Computed values

With hybrid DFT (HSE06), we obtain for Be2(BO3)(OH)·H2O in Cc a calculated band gap of 7.52 eV.
Calculations on K2Cr2VS6 in C2/m with hybrid DFT (HSE06) yield a calculated band gap of 0.91 eV.